First-principles data

Calculations on Be1 Mg1 S6 Zn4 (space group P3m1) (in the MgBeZn$_4$Se$_6$ lattice) with HSE06 yield a computed smallest direct gap of 2.997 eV.
With HSE06+D3(BJ), we obtain for Cl6 Pt1 S2 (space group P$\bar{1}$) (at 8 gigapascals) a computed smallest direct gap of 2.933 eV.
With HSE06, we obtain for Pb1 S4 Te1 Zn4 (space group R3m) a computed smallest direct gap of 1.560 eV and a hole effective mass (harmonic mean over directions) of 0.345 m_e.
With GLLB-SC, we obtain for Mo1 N3 Y1 (space group Ama2) ((010) plane strained biaxially by +0.75%) a computed smallest direct gap of 2.373 eV.